Relaxed structures from a DFT study of an O vacancy near the interface of amorphous HfO2 on amorphous Al2O3

They can include metastable forms and reference structures, such as a clean host or a free molecule. Learned potentials proposed many of the starting structures, and made any amorphous part.

A periodic cell (Al52Hf40O157, charge +1, net moment 1 μB), relaxed in HSE06:
249
Lattice="11 0 0 0 11 0 0 0 23.3476" pbc="T T T"
Al 3.311 7.159 0.021
O 0.76 4.513 0.16
Hf 0.054 6.549 0.238
Hf 4.702 2.288 0.44
Hf 1.196 9.493 0.362
O 9.678 3.067 0.52
O 3.761 5.454 0.538
O 2.414 0.164 0.558
O 7.156 7.279 0.594
Hf 8.177 1.83 0.806
Hf 4.533 9.987 0.98
Hf 8.099 8.941 1.1
O 1.758 7.595 1.161
O 10.093 8.237 1.17
O 4.428 7.822 1.336
O 8.603 10.978 1.495
O 7.459 4.999 1.579
O 0.994 1.934 1.692
O 6.333 9.819 1.81
Hf 5.341 5.806 1.864
O 4.41 1.155 2.016
O 5.065 3.752 1.956
O 10.186 5.647 2.024
Hf 0.078 3.767 2.151
O 0.923 9.811 2.388
O 7.071 1.758 2.63
O 3.466 9.938 2.662
Hf 2.351 0.713 2.765
O 1.638 4.396 3.062
Hf 2.905 8.005 3.059
Hf 10.686 8.282 3.179
O 8.452 9.011 3.184
Hf 8.431 5.26 3.306
O 3.913 6.287 3.34
Hf 7.397 10.884 3.369
O 9.54 3.49 3.539
O 6.611 6.462 3.516
Hf 5.273 2.633 3.664
O 1.216 7.135 3.697
O 3.459 1.834 4.139
O 9.423 6.937 4.226
O 7.087 3.977 4.341
O 8.964 0.562 4.498
O 1.243 0.847 4.45
O 4.49 4.237 4.596
Hf 2.564 5.188 4.606
Hf 7.47 7.926 4.756
O 6.401 9.754 4.774
Hf 8.381 2.511 5.047
O 3.21 8.514 4.957
O 10.771 9.128 4.999
O 6.442 1.573 5.154
Hf 10.755 0.09 5.489
O 1.866 3.543 5.594
Hf 5.696 5.564 5.603
O 7.729 6.046 5.803
O 5.744 7.584 5.856
Hf 4.62 9.276 6.027
O 4.141 0.246 6.069
Hf 2.604 1.646 6.089
O 1.29 6.076 6.077
O 10.266 2.077 6.206
O 10.018 5.109 6.215
Hf 10.447 7.182 6.172
O 8.592 8.558 6.283
O 3.79 5.839 6.485
O 1.394 0.029 6.844
O 4.286 2.78 6.933
O 8.101 3.174 6.918
Hf 0.617 4.15 7.047
Hf 5.628 1.224 7.149
O 0.836 8.191 7.397
O 9.886 10.622 7.426
O 7.717 0.818 7.5
O 6.235 5.001 7.498
Hf 8.345 5.094 7.517
Hf 7.904 9.837 7.594
Hf 2.538 6.957 7.662
O 5.859 10.123 7.689
O 3.661 8.713 7.844
O 1.564 2.448 7.859
O 9.489 6.856 7.991
Hf 9.399 1.799 8.088
O 1.469 5.365 8.438
Hf 0.652 9.972 8.377
O 10.016 3.848 8.483
Hf 4.793 4.032 8.521
O 3.814 0.8 8.657
O 5.927 2.344 8.848
O 4.071 5.93 9.27
O 10.974 0.814 9.393
O 8.372 9.282 9.399
Hf 4.268 9.968 9.421
Hf 2.199 1.672 9.627
O 3.177 3.528 9.697
O 8.127 5.403 9.704
O 2.115 10.357 9.778
Hf 9.484 7.441 9.918
O 8.854 2.179 10.017
O 2.242 7.337 9.992
O 5.763 8.489 10.01
O 10.993 8.725 9.978
Hf 2.193 5.244 10.307
O 5.833 0.009 10.431
O 5.692 4.069 10.532
O 0.797 3.789 10.582
Hf 9.645 4.005 10.559
Hf 5.585 1.988 10.85
Hf 4.478 7.173 10.854
O 10.469 6.033 11.014
Al 6.952 5.113 11.06
Hf 7.196 9.635 11.082
Hf 10.18 0.832 11.324
O 3.716 1.548 11.263
O 3.646 8.999 11.26
Hf 1.544 8.931 11.415
O 8.376 7.901 11.513
O 1.275 1.447 11.608
O 8.234 0.273 11.78
O 6.208 6.483 11.895
O 3.231 5.945 12.007
O 10.168 2.721 12.117
O 8.169 4.406 12.086
O 10.964 10.121 12.144
Al 0.887 3.17 12.254
Al 2.744 1.211 12.74
O 6.436 2.095 12.683
Al 10.75 6.255 12.776
O 1.113 7.432 12.83
Al 7.471 7.318 12.969
O 6.794 9.071 13.004
O 0.666 4.775 13.108
O 2.121 10.436 13.201
Al 8.086 1.358 13.312
O 2.241 2.895 13.381
O 9.061 6.305 13.537
Al 2.763 6.579 13.621
O 4.216 0.645 13.686
O 9.81 0.775 13.666
Al 8.309 4.567 13.94
Al 0.319 10.684 13.896
O 3.536 8.167 13.994
Al 5.606 1.554 14.181
O 8.584 2.842 14.279
Al 3.562 9.995 14.265
O 4.503 5.857 14.406
O 7.008 0.483 14.499
Al 1.547 4.055 14.7
O 6.775 7.231 14.716
Al 6.82 9.735 14.655
O 0.846 1.189 14.9
Al 10.192 2.125 14.915
Al 4.913 7.531 15.009
Al 5.542 4.674 15.111
O 2.037 5.791 15.076
O 10.792 9.633 15.214
O 5.306 2.897 15.299
O 10.838 3.797 15.337
O 5.172 9.475 15.27
O 8.198 9.166 15.606
O 8.414 5.2 15.791
O 3.008 10.738 15.779
Al 8.209 7.29 15.891
O 2.414 3.152 16.001
Al 2.18 1.304 16.054
O 9.984 7.069 16.186
O 9.602 1.198 16.301
Al 9.308 10.396 16.349
Al 10.242 5.168 16.425
Al 0.056 8.447 16.504
O 4.351 7.328 16.672
Al 2.272 6.236 16.82
O 5.87 4.878 16.9
Al 4.34 10.319 16.979
O 5.245 0.791 17.099
Al 5.508 2.459 17.092
O 1.63 7.909 17.145
Al 7.655 4.647 17.346
O 0.719 5.491 17.339
O 7.252 2.845 17.357
O 7.373 7.173 17.49
Al 8.491 1.633 17.566
O 10.346 9.691 17.631
O 8.007 10.953 17.617
O 2.469 1.519 17.76
Al 2.55 3.358 17.79
Al 5.634 7.645 17.817
O 9.581 4.368 17.925
O 3.192 5.17 17.908
O 5.554 9.38 18.009
O 2.987 10.06 18.215
O 4.412 3.161 18.392
Al 4.904 4.989 18.452
Al 2.129 8.649 18.683
Al 6.924 10.206 18.739
O 1.172 3.534 18.946
Al 0.162 5.039 19.027
O 9.125 2.039 19.129
O 7.631 5.115 19.081
O 5.339 6.595 19.175
Al 10.702 10.37 19.236
Al 2.686 0.495 19.264
Al 8.019 6.946 19.285
O 9.743 6.85 19.506
O 7.667 8.823 19.54
O 0.863 0.622 19.58
Al 8.829 3.824 19.589
O 0.682 8.974 19.662
O 1.133 6.245 19.955
O 3.064 7.918 19.953
O 6.71 0.419 20.088
Al 1.011 2.306 20.207
O 2.764 1.994 20.28
O 5.358 4.439 20.255
Al 3.988 3.214 20.386
O 9.452 10.773 20.387
Al 8.271 1.273 20.534
O 10.279 4.207 20.545
Al 0.018 7.542 20.45
O 3.789 10.643 20.55
Al 2.699 6.307 20.783
O 7.848 3.034 20.867
Al 5.726 6.087 20.983
O 7.28 6.957 21.024
O 2.999 4.532 21.131
Al 3.986 8.889 21.151
Al 5.293 0.305 21.259
Al 7.258 8.692 21.252
O 5.08 2.247 21.419
O 5.675 9.371 21.544
Al 6.396 3.486 21.645
O 4.329 6.968 21.72
O 0.497 2.412 21.922
Al 9.556 10.626 22.133
O 0.066 8.069 22.162
O 8.489 1.006 22.311
Al 10.384 3.864 22.358
O 6.386 5.091 22.41
O 1.946 6.344 22.428
O 8.406 9.312 22.449
O 9.448 5.526 22.729
O 3.126 8.971 22.791
Al 2.515 4.567 22.902
O 0.082 10.941 22.902
O 5.172 0.396 23.037
O 2.835 2.805 23.241
Al 1.358 1.56 23.3
O 6.631 2.72 23.303
Al 7.773 5.74 23.31

A periodic cell (Al52Hf40O157), relaxed in HSE06:
249
Lattice="11 0 0 0 11 0 0 0 23.3476" pbc="T T T"
Al 3.312 7.157 0.009
O 0.766 4.514 0.161
Hf 0.057 6.548 0.235
Hf 4.711 2.307 0.437
Hf 1.195 9.489 0.352
O 9.684 3.069 0.523
O 3.764 5.455 0.532
O 2.417 0.163 0.553
O 7.147 7.274 0.612
Hf 8.18 1.833 0.803
Hf 4.533 9.988 0.958
Hf 8.096 8.942 1.098
O 1.76 7.59 1.156
O 10.088 8.231 1.171
O 4.429 7.824 1.322
O 8.602 10.979 1.493
O 7.472 4.997 1.578
O 1.001 1.933 1.696
O 6.331 9.823 1.8
Hf 5.35 5.819 1.853
O 4.407 1.176 2.015
O 5.076 3.764 1.957
O 10.197 5.65 2.029
Hf 0.083 3.769 2.152
O 0.931 9.797 2.386
O 7.069 1.759 2.622
O 3.477 9.941 2.645
Hf 2.36 0.714 2.765
Hf 2.907 8.009 3.045
O 1.643 4.395 3.062
Hf 10.69 8.272 3.176
O 8.449 9.011 3.18
Hf 8.432 5.257 3.308
O 3.916 6.292 3.331
Hf 7.395 10.886 3.365
O 9.543 3.487 3.537
O 6.612 6.461 3.511
Hf 5.272 2.636 3.661
O 1.224 7.13 3.693
O 3.46 1.837 4.141
O 9.421 6.936 4.223
O 7.09 3.974 4.338
O 1.246 0.84 4.449
O 8.964 0.558 4.493
O 4.488 4.239 4.594
Hf 2.564 5.196 4.608
Hf 7.468 7.927 4.751
O 6.396 9.752 4.763
O 3.209 8.531 4.937
Hf 8.383 2.506 5.048
O 10.77 9.124 4.992
O 6.442 1.57 5.144
Hf 10.758 0.085 5.491
O 1.869 3.546 5.593
Hf 5.691 5.566 5.603
O 7.724 6.048 5.801
O 5.742 7.587 5.85
Hf 4.615 9.276 6.024
O 4.14 0.245 6.061
Hf 2.604 1.645 6.096
O 1.28 6.075 6.074
O 10.264 2.075 6.199
O 10.011 5.104 6.207
Hf 10.441 7.178 6.174
O 8.59 8.558 6.277
O 3.782 5.86 6.466
O 1.391 0.023 6.843
O 4.287 2.777 6.932
O 8.095 3.171 6.914
Hf 0.61 4.144 7.044
Hf 5.626 1.219 7.149
O 0.832 8.191 7.393
O 9.885 10.619 7.422
O 7.716 0.815 7.49
O 6.226 4.995 7.49
Hf 8.341 5.09 7.517
Hf 7.903 9.834 7.592
Hf 2.527 6.957 7.669
O 5.859 10.12 7.676
O 3.655 8.713 7.834
O 1.558 2.442 7.854
O 9.49 6.852 7.984
Hf 9.398 1.795 8.091
O 1.465 5.353 8.43
Hf 0.649 9.967 8.388
O 10.01 3.841 8.477
Hf 4.798 4.02 8.533
O 3.809 0.794 8.641
O 5.93 2.331 8.848
O 4.074 5.922 9.262
O 10.975 0.811 9.389
O 8.37 9.275 9.39
Hf 4.258 9.963 9.422
Hf 2.198 1.668 9.628
O 3.169 3.528 9.683
O 8.114 5.409 9.682
O 2.115 10.356 9.772
Hf 9.476 7.425 9.923
O 8.846 2.164 10.008
O 2.23 7.327 9.962
O 5.752 8.489 9.987
O 10.986 8.717 9.978
Hf 2.187 5.242 10.306
O 5.829 0 10.419
O 5.689 4.057 10.529
O 0.801 3.788 10.587
Hf 9.639 3.994 10.57
Hf 4.486 7.167 10.845
Hf 5.601 1.975 10.858
O 10.447 6.019 11.022
Al 6.951 5.107 11.055
Hf 7.191 9.623 11.081
O 3.723 1.554 11.25
Hf 10.181 0.818 11.328
O 3.635 8.983 11.25
Hf 1.53 8.903 11.434
O 8.358 7.891 11.498
O 1.286 1.441 11.602
O 8.242 0.25 11.776
O 6.201 6.487 11.869
O 8.185 4.384 12.038
O 3.224 5.948 11.994
O 10.175 2.699 12.103
O 10.975 10.115 12.142
Al 0.887 3.166 12.26
Al 2.755 1.208 12.735
O 6.454 2.056 12.678
Al 10.705 6.238 12.803
O 1.083 7.419 12.81
Al 7.465 7.298 12.982
O 6.782 9.065 12.987
O 0.646 4.761 13.118
O 2.122 10.437 13.213
Al 8.095 1.323 13.331
O 2.247 2.893 13.38
O 9.009 6.33 13.547
O 4.238 0.617 13.643
Al 2.822 6.547 13.641
O 9.823 0.76 13.66
Al 8.052 4.509 13.946
Al 0.332 10.69 13.9
O 3.532 8.174 14.001
Al 5.617 1.526 14.18
O 8.596 2.818 14.268
Al 3.572 10.001 14.273
O 4.488 5.865 14.402
O 7.008 0.438 14.501
Al 1.534 4.062 14.71
O 6.756 7.326 14.742
Al 6.824 9.671 14.668
O 0.849 1.202 14.898
Al 10.189 2.139 14.914
Al 5.653 4.638 14.94
Al 4.904 7.519 15.025
O 2.03 5.797 15.074
O 10.818 9.645 15.22
O 5.261 2.833 15.308
O 5.16 9.488 15.295
O 10.849 3.788 15.373
O 8.23 9.164 15.614
O 3.044 10.797 15.776
O 8.459 5.248 15.88
Al 8.233 7.261 15.89
O 2.414 3.168 16.006
Al 2.178 1.335 16.054
O 10.017 7.088 16.196
O 9.607 1.199 16.299
Al 10.251 5.173 16.449
Al 9.317 10.398 16.352
Al 0.073 8.46 16.505
O 4.318 7.314 16.683
Al 2.306 6.253 16.813
O 5.843 4.841 16.88
Al 4.35 10.352 16.989
Al 5.511 2.483 17.084
O 1.643 7.922 17.147
O 5.282 0.798 17.234
Al 7.604 4.667 17.334
O 0.755 5.496 17.337
O 7.269 2.855 17.359
O 7.357 7.192 17.489
Al 8.498 1.637 17.564
O 10.365 9.707 17.634
O 8.015 10.957 17.623
O 2.469 1.534 17.763
Al 2.56 3.377 17.788
Al 5.621 7.645 17.81
O 3.189 5.183 17.931
O 9.67 4.372 17.991
O 5.528 9.373 18.01
O 2.98 10.076 18.208
O 4.401 3.168 18.411
Al 4.904 4.993 18.429
Al 2.133 8.661 18.68
Al 6.885 10.24 18.717
O 1.212 3.533 18.973
Al 0.193 5.013 19.011
O 9.132 2.038 19.13
O 7.652 5.129 19.067
O 5.34 6.593 19.172
Al 10.709 10.378 19.239
Al 2.693 0.506 19.259
Al 8.001 6.975 19.274
O 9.709 6.932 19.539
O 7.62 8.853 19.535
O 0.869 0.63 19.588
Al 8.853 3.836 19.58
O 0.698 8.99 19.674
O 3.066 7.918 19.946
O 1.114 6.249 19.958
O 6.709 0.427 20.102
Al 1.029 2.304 20.223
O 2.779 1.982 20.305
O 5.376 4.442 20.256
Al 3.999 3.216 20.365
O 9.458 10.774 20.392
Al 8.274 1.28 20.53
Al 0.015 7.561 20.453
O 3.799 10.638 20.544
O 10.296 4.204 20.565
Al 2.692 6.304 20.766
O 7.861 3.046 20.863
Al 5.724 6.092 20.975
O 7.267 6.974 21.025
O 3.007 4.534 21.124
Al 3.988 8.888 21.146
Al 7.246 8.711 21.243
Al 5.29 0.318 21.261
O 5.085 2.258 21.421
Al 6.403 3.498 21.632
O 5.666 9.378 21.585
O 4.328 6.972 21.716
O 0.507 2.407 21.935
Al 9.554 10.627 22.133
O 0.084 8.083 22.173
O 8.491 1.011 22.311
Al 10.39 3.862 22.36
O 6.386 5.099 22.413
O 1.946 6.341 22.419
O 8.402 9.313 22.449
O 9.45 5.533 22.736
O 3.119 8.971 22.784
Al 2.519 4.569 22.892
O 0.076 10.94 22.913
O 5.173 0.415 23.04
O 2.84 2.812 23.247
Al 1.37 1.562 23.305
O 6.642 2.732 23.298
Al 7.774 5.745 23.31

A periodic cell (Al104Hf80O315, charge +2), relaxed in HSE06:
499
Lattice="11 11 0 -11 11 0 0 0 23.3476" pbc="T T T"
Al 3.305 7.184 0.034
O -4.352 13.751 0.046
O 0.773 4.527 0.143
O 0.767 15.53 0.141
Hf 0.057 6.558 0.247
Al -3.109 16.74 0.151
Hf 0.089 17.573 0.229
Hf 1.196 9.525 0.352
Hf -6.3 13.284 0.437
Hf 4.688 13.313 0.44
Hf 1.197 20.509 0.356
O -1.31 3.075 0.499
O 3.772 5.466 0.52
O -8.578 11.177 0.548
O 2.4 11.2 0.541
O -1.319 14.089 0.505
O 3.777 16.459 0.494
O -3.849 7.251 0.615
O 7.242 7.285 0.703
Hf -2.794 12.825 0.832
Hf 8.17 12.862 0.801
Hf -6.464 9.984 0.957
Hf 4.536 10.007 0.98
O -0.918 8.249 1.146
Hf -2.919 8.935 1.062
Hf 8.135 8.989 1.085
O 1.779 18.607 1.139
O -0.866 19.29 1.145
O 1.76 7.619 1.151
O -6.56 7.826 1.307
O 4.436 7.838 1.334
O -2.377 10.972 1.493
O 8.62 11.02 1.493
O -3.533 4.966 1.582
O 1.008 1.947 1.691
O 0.984 12.966 1.68
O -3.507 15.969 1.696
Hf -5.647 5.819 1.849
O -4.658 9.826 1.776
O 6.346 9.85 1.784
Hf 5.347 5.8 1.868
O -0.821 5.641 2.006
O -6.578 12.154 2.015
O 4.395 12.166 2.01
O -5.944 14.758 1.967
O 5.052 14.763 1.958
O -0.803 16.692 2.025
Hf 0.076 3.777 2.146
Hf 0.07 14.802 2.148
O 0.886 9.877 2.356
O 0.941 20.815 2.386
O -7.521 9.938 2.641
O 3.432 9.945 2.639
O -3.909 12.757 2.648
O 7.059 12.768 2.619
Hf -8.635 11.713 2.757
Hf 2.342 11.738 2.752
Hf 2.914 19.008 3.038
O 1.629 4.428 3.054
Hf 2.897 8.007 3.06
O 1.634 15.399 3.064
Hf -0.346 8.363 3.153
O -2.555 9.018 3.155
O 8.455 9.022 3.171
Hf -0.303 19.275 3.167
Hf -2.573 5.265 3.321
O 3.893 6.278 3.314
O 3.909 17.283 3.308
Hf -3.599 10.872 3.358
Hf 7.391 10.899 3.36
Hf -2.566 16.256 3.421
O -1.465 3.486 3.521
O -4.402 6.464 3.483
O -1.448 14.494 3.561
O -4.421 17.455 3.56
O 1.174 7.216 3.688
Hf -5.711 13.625 3.668
Hf 5.279 13.646 3.666
O 1.229 18.134 3.679
O -7.525 12.835 4.133
O 3.475 12.828 4.148
O -1.577 6.965 4.184
O -1.57 17.955 4.235
O -3.925 3.966 4.327
O -9.739 11.84 4.441
O 1.247 11.882 4.446
O -3.914 14.959 4.381
O -2.04 11.56 4.503
O 8.963 11.556 4.48
Hf 2.599 5.154 4.603
O -6.49 15.236 4.602
O 4.484 15.24 4.608
Hf 2.571 16.205 4.603
Hf -3.54 7.927 4.73
Hf 7.464 7.941 4.745
O -4.639 9.745 4.716
O 6.391 9.752 4.752
O -7.789 8.528 4.931
O 3.241 8.522 4.944
O -0.237 9.173 4.984
Hf 8.378 13.507 5.033
O -0.226 20.121 4.983
O 6.442 12.56 5.147
Hf -2.624 13.492 5.068
O -4.556 12.565 5.174
Hf -0.235 11.119 5.486
Hf 10.758 11.086 5.463
O 1.886 3.517 5.569
Hf -5.307 5.562 5.618
O 1.891 14.55 5.599
Hf -5.296 16.569 5.62
O -3.267 6.04 5.733
O -3.25 17.023 5.781
O -5.242 7.587 5.86
O 5.777 7.596 5.897
O 1.317 6.062 6.037
Hf -6.376 9.273 6.005
Hf 4.639 9.283 6.027
O -0.955 5.097 6.129
Hf -0.492 7.187 6.084
O -6.843 11.247 6.06
O 4.161 11.261 6.101
Hf -8.383 12.627 6.081
Hf 2.619 12.651 6.091
O 1.266 17.071 6.063
O -0.727 2.066 6.17
O -2.43 8.61 6.222
O -0.737 13.09 6.221
O -0.991 16.091 6.211
Hf -0.568 18.174 6.166
O -2.412 19.547 6.28
O 3.775 16.906 6.436
O 3.806 5.859 6.465
O -9.598 11.011 6.821
O 1.397 11.042 6.836
O -2.908 3.167 6.892
O -2.905 14.162 6.942
Hf 0.617 4.13 7.004
O -6.695 13.79 6.956
O 4.33 13.807 7.004
Hf 0.624 15.14 7.036
Hf -5.375 12.222 7.172
Hf 5.644 12.238 7.174
O 0.897 8.213 7.317
O -1.118 10.637 7.413
O 9.888 10.606 7.392
O 0.822 19.185 7.378
O -4.747 5.002 7.491
Hf -2.597 5.108 7.465
O -3.286 11.82 7.538
O 7.72 11.808 7.494
O -4.757 16.008 7.522
Hf -2.653 16.077 7.527
Hf 2.536 6.957 7.638
Hf -3.095 9.834 7.58
Hf 7.911 9.829 7.593
Hf 2.52 17.968 7.642
O -5.139 10.113 7.678
O 5.871 10.116 7.7
O 1.577 2.427 7.827
O -7.338 8.707 7.826
O 3.686 8.694 7.832
O -1.442 6.928 7.853
O 1.571 13.437 7.854
O -1.521 17.839 7.992
Hf -1.59 1.799 8.061
Hf -1.595 12.791 8.105
Hf 0.616 9.946 8.348
O -0.965 3.809 8.402
O 1.494 5.336 8.384
O 1.496 16.344 8.418
Hf 0.65 20.972 8.351
O -0.973 14.847 8.491
O -7.181 11.778 8.625
Hf -6.187 15.016 8.564
Hf 4.891 15.021 8.618
O 3.856 11.79 8.696
O -5.079 13.323 8.897
O 5.997 13.343 8.922
O 4.085 5.909 9.301
O 4.125 16.883 9.304
O -0.034 0.793 9.353
O -2.642 9.265 9.381
O 8.387 9.261 9.397
Hf -6.72 9.95 9.403
Hf 4.269 9.922 9.41
O -0.046 11.809 9.406
O -2.665 5.479 9.522
Hf -8.789 12.659 9.589
Hf 2.199 12.659 9.621
O 3.161 3.524 9.698
O 2.096 10.336 9.739
O 3.202 14.499 9.681
O -2.851 16.363 9.747
Hf -1.626 7.343 9.848
O -8.877 10.347 9.751
O 2.191 7.312 9.929
O -0.049 8.695 9.901
O 2.264 18.318 9.944
Hf -1.492 18.434 9.907
O -2.147 2.171 9.981
O 5.772 8.436 10.022
O -5.213 8.48 10.007
O -2.127 13.197 10.048
O 0.011 19.712 9.953
Hf 2.146 5.236 10.273
Hf 2.232 16.23 10.284
O 5.827 10.926 10.444
O -5.172 10.998 10.434
O 0.726 3.805 10.508
Hf -1.466 4.053 10.498
O 0.831 14.75 10.556
O -5.285 15.045 10.582
Hf -1.316 15.01 10.559
O 5.621 14.97 10.791
Hf 4.496 7.128 10.876
Hf -6.468 7.153 10.851
Hf 5.559 12.887 10.864
Hf -5.397 12.962 10.906
O -0.536 6.063 10.98
O -0.472 17.027 10.978
Hf -3.793 9.63 11.073
Hf 7.211 9.59 11.079
Al -4.019 16.079 11.118
O 3.608 8.944 11.219
O -7.335 8.984 11.233
O -7.277 12.53 11.24
Hf 1.486 8.914 11.293
Hf -0.842 11.848 11.339
Hf 10.166 11.831 11.279
O 3.68 12.488 11.261
Hf 1.575 19.942 11.374
O 1.264 1.437 11.537
O -2.659 7.889 11.496
O -2.6 18.858 11.515
O 1.262 12.417 11.62
O 8.226 11.247 11.761
O -2.813 11.319 11.79
O 6.222 6.45 11.94
O 3.171 5.961 12.002
O -4.878 6.489 12.025
O 3.238 16.942 11.998
O -0.866 2.681 12.098
Al 0.823 3.167 12.149
O -2.768 4.444 12.064
Al -4.506 4.746 12.065
O -0.051 10.116 12.108
O -0.022 21.114 12.106
O -0.801 13.742 12.161
Al 0.931 14.149 12.23
O -2.784 15.424 12.168
Al -0.351 6.287 12.728
Al -8.287 12.23 12.699
Al 2.729 12.155 12.743
O 6.439 13.04 12.686
Al -0.166 17.286 12.724
O 1.024 7.475 12.793
O -4.607 13.139 12.784
O 1.164 18.458 12.803
O 0.58 4.799 13.018
Al -3.55 7.337 12.969
O 6.814 9.042 13.004
O -4.196 9.103 13.007
O 0.719 15.781 13.048
Al -3.497 18.297 12.973
O -8.863 10.425 13.175
O 2.121 10.385 13.224
O 2.189 2.939 13.252
Al 8.089 12.294 13.319
Al -2.974 12.323 13.36
O 2.265 13.88 13.38
Al 2.545 6.683 13.495
O -1.797 17.306 13.532
O -1.981 6.359 13.584
O 4.241 11.581 13.633
Al 2.761 17.588 13.615
O -6.821 11.705 13.694
O -1.224 11.718 13.679
O 9.79 11.699 13.671
O -4.457 4.533 13.858
Al 0.322 10.63 13.866
Al -2.284 15.523 13.935
Al 0.31 21.636 13.861
Al -2.662 4.502 13.976
O 3.585 8.073 13.958
O -7.443 8.18 13.979
Al -7.422 10.014 14.249
Al 5.602 12.509 14.174
O -2.404 2.765 14.283
Al 3.596 9.945 14.257
Al -5.453 12.613 14.274
O -2.422 13.795 14.304
Al 1.449 4.106 14.524
O 6.987 11.435 14.519
O 4.353 16.82 14.477
O 4.546 5.6 14.564
O -4.06 11.483 14.571
O 6.787 7.205 14.697
O -4.273 7.277 14.732
Al -4.185 9.702 14.68
Al 6.791 9.674 14.666
Al 1.519 15.092 14.658
O 0.863 1.138 14.832
O 0.856 12.169 14.848
Al -0.796 2.08 14.869
O 1.95 5.847 14.947
Al -0.802 13.069 14.888
Al 4.914 7.292 14.957
Al -6.115 7.492 15.003
Al 5.351 15.552 15.134
O 1.935 16.838 15.063
O -0.168 9.587 15.211
O -0.247 14.85 15.217
O -0.212 20.6 15.202
O -0.219 3.809 15.258
O 5.148 9.438 15.296
O -5.837 9.482 15.308
O 5.191 13.715 15.431
O -2.762 9.13 15.58
O 8.184 9.146 15.622
O -5.916 13.736 15.614
O -2.569 16.174 15.684
O 2.251 3.131 15.78
O -2.577 5.17 15.786
Al -2.772 7.233 15.835
O -7.915 10.783 15.786
O 3.086 10.79 15.763
Al -6.373 15.517 15.895
Al -2.834 18.294 15.917
Al -8.786 12.321 15.968
Al 2.179 12.315 16.012
O 2.32 14.173 15.983
O -0.978 7.006 16.221
O -1.064 18.074 16.247
Al -1.663 10.35 16.344
Al 9.291 10.404 16.342
O -1.297 12.156 16.321
O 9.668 12.203 16.312
Al -0.719 5.139 16.419
Al -0.744 16.218 16.413
Al 0.069 8.406 16.508
Al 0.033 19.451 16.519
O 4.217 7.234 16.625
Al 2.393 6.248 16.665
O -6.743 7.293 16.658
Al 2.31 17.265 16.801
O 5.827 15.89 16.857
Al -6.656 10.228 17.004
Al 4.316 10.222 16.995
O -5.027 15.891 16.988
O 3.383 4.834 17.221
O 1.621 7.831 17.161
Al 5.519 13.298 17.195
O -3.689 13.718 17.205
Al -3.278 15.492 17.185
O 1.606 18.918 17.161
Al -3.405 4.68 17.31
O 0.896 5.309 17.28
Al -5.431 13.253 17.319
O 7.239 13.845 17.337
O 0.736 16.483 17.328
O -3.628 7.108 17.444
Al 2.167 3.52 17.529
O -5.626 11.574 17.541
O 5.367 11.595 17.49
Al 8.519 12.659 17.535
O -3.681 18.178 17.518
O -0.631 9.646 17.63
O -2.964 10.916 17.58
O 7.977 10.996 17.551
Al -2.44 12.573 17.554
O -0.665 20.714 17.628
O 2.536 12.518 17.71
O -8.406 12.704 17.666
Al -5.389 7.536 17.767
Al 5.505 7.473 17.821
Al 2.541 14.355 17.764
O -1.343 4.414 17.946
O -1.444 15.397 17.881
O 3.184 16.126 17.88
O -5.504 9.232 18.008
O 5.455 9.207 18.004
O 2.918 10.031 18.178
O -8.068 10.113 18.176
O 4.426 14.124 18.391
Al 4.893 15.933 18.442
Al -4.222 10.291 18.63
Al 6.696 10.372 18.578
Al 2.107 8.608 18.693
O -6.141 14.161 18.675
Al 2.104 19.694 18.683
Al -5.318 15.781 18.793
O 1.154 14.497 18.916
O 1.146 3.563 18.978
O -3.366 5.117 19.044
Al 0.13 5.068 19.046
O -3.513 15.867 18.969
Al 0.197 16.016 19.01
O -1.884 2.071 19.104
O -5.703 6.537 19.142
O -1.909 13.054 19.132
O 5.272 6.465 19.221
Al -2.964 6.99 19.233
Al -0.302 10.353 19.233
Al 2.693 11.486 19.223
Al -8.245 11.585 19.187
Al -2.987 18.271 19.217
Al -0.276 21.431 19.216
O -3.354 8.891 19.443
O -1.228 6.848 19.472
O 7.615 9.04 19.465
O 0.864 11.621 19.516
O -10.083 11.684 19.478
O -1.32 17.964 19.483
Al -2.174 3.845 19.581
Al -2.183 14.813 19.588
O 0.686 8.972 19.683
O 0.67 20.02 19.669
O 1.182 6.271 19.894
O -7.946 7.948 19.928
O 3.1 7.928 19.948
O 1.105 17.273 19.928
O -4.28 11.44 20.088
O 6.677 11.475 20.078
Al 1.084 2.316 20.216
Al 1.013 13.278 20.189
O -8.17 13.031 20.256
O 2.76 12.985 20.253
O 5.352 15.423 20.255
O -1.528 10.803 20.392
O 9.498 10.846 20.386
Al -6.916 14.232 20.392
Al 3.97 14.216 20.397
Al -0.006 18.577 20.434
Al 0.03 7.534 20.456
O -7.181 10.677 20.495
O 3.795 10.655 20.506
Al 8.258 12.292 20.511
O -0.731 15.27 20.502
O -0.741 4.26 20.556
Al -2.737 12.281 20.558
O -5.518 15.492 20.579
Al 2.743 6.323 20.78
Al 2.693 17.334 20.753
Al -5.263 6.098 20.946
O -3.733 7.008 20.933
O 7.842 14.05 20.851
O -3.749 18.094 20.894
O -3.082 14.064 20.962
O 3.036 4.556 21.092
Al -7.009 8.924 21.116
O 2.968 15.546 21.088
Al 5.772 6.17 21.162
Al -3.746 8.75 21.152
Al 7.248 8.843 21.178
Al 3.985 8.924 21.158
Al -5.696 11.34 21.255
Al 5.275 11.347 21.258
O 5.058 13.267 21.434
O -5.326 9.392 21.526
O -5.869 13.268 21.491
O 5.66 9.426 21.57
Al 6.392 14.501 21.636
O -6.668 6.976 21.678
O 4.343 7.031 21.77
Al -4.523 14.543 21.788
O 0.519 2.429 21.903
O 0.476 13.43 21.889
Al -1.456 10.622 22.134
Al 9.564 10.678 22.127
O 0.074 19.08 22.147
O 0.063 8.062 22.154
O -2.54 11.987 22.334
O 8.47 12.034 22.303
Al -0.625 14.892 22.336
Al -0.607 3.883 22.351
O -4.573 5.12 22.37
O 1.958 6.357 22.405
O -2.608 9.3 22.41
O 8.409 9.354 22.416
O 1.953 17.362 22.401
O -4.485 16.197 22.563
O -1.545 5.544 22.729
O -1.52 16.547 22.733
O -7.868 8.986 22.762
O 3.117 9.005 22.789
Al 2.53 4.58 22.877
O -10.909 10.972 22.901
O 0.075 10.957 22.881
Al 2.514 15.586 22.874
O -5.824 11.398 23.035
O 5.146 11.425 23.036
O -8.16 13.82 23.227
O 2.824 13.824 23.21
Al 1.364 1.576 23.3
Al -3.21 5.721 23.334
Al 1.345 12.592 23.29
O 6.617 13.747 23.297
Al 3.334 18.17 23.333
